Simulation summary

## amorphous In-Ga-O with In:Ga = 1:5, H atom (neighbours Ga at 1.67 Å (which has 3 O), Ga at 1.76 Å (3 O); nearest O at 2.59 and 2.71 Å) at an O vacancy holding one H (charge +1; as H on metal; the missing O was bonded to 1 In and 2 Ga; nearest metals Ga at 1.6 Å, Ga at 2.0 Å, In at 2.5 Å, Ga at 3.3 Å and Ga at 3.6 Å)
LAK on r²SCAN geometries results
remark: such values missed their lab check, which had only other elements; a learned potential made the glass
quadrupole coupling C_Q of ²H: 0.076 MHz
field-gradient asymmetry η: 0.25

## a-InGaZnO (In:Ga:Zn = 2:1:3), H atom (of a hydroxyl; nearest O at 0.973 and 2.18 Å; its O has In at 2.12 Å (which has 4 O), In at 2.32 Å (5 O), In at 2.60 Å (6 O)) at interstitial H (charge +1; as a hydroxyl; nearest metals In at 2.5 Å, In at 2.7 Å, In at 2.8 Å, Zn at 2.9 Å and Zn at 3.1 Å)
DFT-r2SCAN results
remark: such values missed their lab check, which had only other elements; a learned potential made the glass
quadrupole coupling C_Q of ²H: 0.280 MHz
field-gradient asymmetry η: 0.06

## a-InGaZnO (In:Ga:Zn = 2:3:1), H atom (neighbours Ga at 1.87 Å (which has 4 O), In at 1.95 Å (5 O); nearest O at 2.40 and 2.56 Å) at interstitial H (charge -1; as H on metal; nearest metals Ga at 1.9 Å, In at 1.9 Å, Ga at 3.0 Å, Ga at 3.2 Å and Ga at 3.3 Å)
HSE06 on r²SCAN geometries results
remark: such values missed their lab check, which had only other elements; a learned potential made the glass; usually not the lowest form at this charge; the sign means little, as η is near 1
quadrupole coupling C_Q of ²H: 0.029 MHz
field-gradient asymmetry η: 0.98

## amorphous Ga-Zn-O with Ga:Zn = 5:1, H atom (neighbours Ga at 1.53 Å (which has 3 O); nearest O at 2.64 and 2.75 Å) at an O vacancy holding two H (charge +2; as one H on metal and a hydroxyl; the missing O was bonded to 3 Ga; nearest metals Ga at 1.6 Å, Ga at 2.6 Å, Ga at 3.0 Å, Ga at 3.3 Å and Ga at 3.3 Å)
DFT-r2SCAN results
remark: such values missed their lab check, which had only other elements; a learned potential made the glass
quadrupole coupling C_Q of ²H: 0.083 MHz
field-gradient asymmetry η: 0.05

## amorphous In-Ga-O with In:Ga = 1:2, H atom (neighbours Ga at 1.61 Å (which has 4 O), Ga at 1.84 Å (4 O); nearest O at 2.28 and 2.45 Å) at an O vacancy holding two H (charge 0; as two H on metals; the missing O was bonded to 3 Ga; nearest metals Ga at 1.9 Å, Ga at 2.3 Å, Ga at 2.7 Å, Ga at 3.0 Å and Ga at 3.3 Å)
HSE06 on r²SCAN geometries results
remark: such values missed their lab check, which had only other elements; a learned potential made the glass; includes a lasting rearrangement of the glass
quadrupole coupling C_Q of ²H: 0.082 MHz
field-gradient asymmetry η: 0.30

## a-InGaZnO (In:Ga:Zn = 1:3:6), H atom (of a hydroxyl; nearest O at 0.971 and 2.50 Å; its O has Zn at 1.99 Å (which has 4 O), Zn at 2.01 Å (4 O), Zn at 2.04 Å (4 O)) at interstitial H (charge +1; as a hydroxyl; nearest metals Zn at 2.5 Å, Zn at 2.5 Å, Zn at 2.6 Å, Ga at 3.1 Å and In at 3.6 Å)
HSE06 on r²SCAN geometries results
remark: such values missed their lab check, which had only other elements; a learned potential made the glass; includes a lasting rearrangement of the glass
quadrupole coupling C_Q of ²H: 0.284 MHz
field-gradient asymmetry η: 0.03

## amorphous Ga-Zn-O with Ga:Zn = 1:1, H atom (neighbours Zn at 1.60 Å (which has 3 O), Zn at 1.92 Å (3 O); nearest O at 2.51 and 2.68 Å) at an O vacancy with one H 2.2 Å away (charge -1; as H on metal; the missing O was bonded to 1 Ga and 3 Zn; the metals nearest to the vacant site are Ga at 1.5 Å, Zn at 1.7 Å, Zn at 1.8 Å, Zn at 2.0 Å and Ga at 3.3 Å)
DFT-r2SCAN results
remark: such values missed their lab check, which had only other elements; a learned potential made the glass; metals trap two of the electrons
quadrupole coupling C_Q of ²H: 0.049 MHz
field-gradient asymmetry η: 0.49

## amorphous In-Ga-Zn oxide (In:Ga:Zn = 3:2:1), H atom (neighbours Ga at 1.63 Å (which has 3 O), In at 2.02 Å (5 O); nearest O at 2.68 and 2.79 Å) at an O vacancy holding one H (charge +1; as H on metal; the missing O was bonded to 1 In, 2 Ga and 1 Zn; nearest metals Ga at 1.9 Å, In at 2.4 Å, Zn at 2.5 Å, Ga at 2.6 Å and Ga at 3.5 Å)
DFT-r2SCAN results
remark: such values missed their lab check, which had only other elements; a learned potential made the glass
quadrupole coupling C_Q of ²H: 0.079 MHz
field-gradient asymmetry η: 0.12